Calculated properties

With PBE+D3(BJ), we obtain for hexagonal MoReS2Se2 [No. 187] (+3.6% biaxial strain in the (0001) plane) a lattice constant a of 3.264 Å, a lattice constant c of 12.15 Å, a density of 7.472 g/cm³, a mean distance to the nearest neighbour of 2.475 Å, a shortest distance from Se to its first shell of neighbours of 2.523 Å and a longest distance from Se to its first shell of neighbours of 2.523 Å.

Calculations on trigonal In2SSe [No. 164] (-1.5% biaxial strain in the (0001) plane) with PBE+D3(BJ) (remark: without LO-TO splitting) yield a highest zone-center phonon of 283 cm-1.